DFT results

formula, case, method, remark, result
Ga3≡N• dangling bond near the Si3N4/polar GaN interfaces, "1.0 Å into the GaN from interface 2, the N face, (000-1), of GaN against Si3N4", DFT-HSE06, one site in one model; the defect moves or rebonds away from this site; this method failed its lab check on Si and SiC; includes rebonding, mass-weighted displacement ΔQ between the charge states (+1/-1) 5.9 amu^½ Å
the first transition state in the aqueous cleavage of the Si-F bond of Si(SiH3)3-F (a cluster model of silicon after a halogen's etch) by water (helped by NH3), "3 further explicit waters, etchant at 1 mol/L, associative path; at this point: Si-O forms and H transfer", B3LYP-D4/C-PCM, -, Si-F distance (bond to the leaving group) 1.749 Å; magnitude of the imaginary frequency 842 cm-1; Si-O distance (forming bond) 2.106 Å; angle between the forming bond and the bond to the leaving group 179 degrees